- Eu6ReO12 (R-3): r²SCAN number of electrons in occupied 2p states per O atom 4.8, band center ε_2p − EF of occupied O states -3.47 eV
- La4PtTe2S (P2/m): r²SCAN+rVV10 number of electrons in occupied 5s states per Te atom 1.6, band center ε_5s − EF of occupied Te states -11.82 eV, number of electrons in occupied 5p states per Te atom 4.4, band center ε_5p − EF of occupied Te states -3.49 eV, number of electrons in occupied 3p states per S atom 4.6, band center ε_3p − EF of occupied S states -4.44 eV
- TaNiB2 (Pnma): r²SCAN number of electrons in occupied 5d states per Ta atom 3.9, band center ε_5d − EF of occupied Ta states -3.95 eV, number of electrons in occupied 3d states per Ni atom 8.7, band center ε_3d − EF of occupied Ni states -2.80 eV, number of electrons in occupied 2p states per B atom 2.7, band center ε_2p − EF of occupied B states -5.24 eV
- Pt2SnBi2 (P21/m): r²SCAN+rVV10 number of electrons in occupied 6s states per Bi atom 1.9, band center ε_6s − EF of occupied Bi states -10.98 eV, number of electrons in occupied 6p states per Bi atom 3.1, band center ε_6p − EF of occupied Bi states -3.06 eV
- Ca3Cu4Ga2 (C2/m): r²SCAN number of electrons in occupied 3d states per Cu atom 9.8, band center ε_3d − EF of occupied Cu states -3.17 eV, number of electrons in occupied 4s states per Ga atom 1.5, band center ε_4s − EF of occupied Ga states -6.45 eV, number of electrons in occupied 4p states per Ga atom 3.3, band center ε_4p − EF of occupied Ga states -2.29 eV
- TlAgScCl5 (C2/c): r²SCAN+rVV10 number of electrons in occupied 6s states per Tl atom 2.0, mean energy of the filled thallium 6s states measured from the valence band edge -3.18 eV, number of electrons in occupied 6p states per Tl atom 0.7, number of electrons in occupied 4d states per Ag atom 9.9, mean energy of the filled silver 4d states measured from the valence band edge -1.71 eV, number of electrons in occupied 3d states per Sc atom 1.5
- La2ScSi2 (Immm): r²SCAN number of electrons in occupied 3p states per Si atom 3.0, band center ε_3p − EF of occupied Si states -2.16 eV
- La2Ni5Cu5 (Pmmm): r²SCAN number of electrons in occupied 5d states per La atom 2.5, band center ε_5d − EF of occupied La states -2.88 eV, number of electrons in occupied 4f states per La atom 0.2, band center ε_4f − EF of occupied La states -1.90 eV, number of electrons in occupied 3d states per Ni atom 8.9, band center ε_3d − EF of occupied Ni states -1.53 eV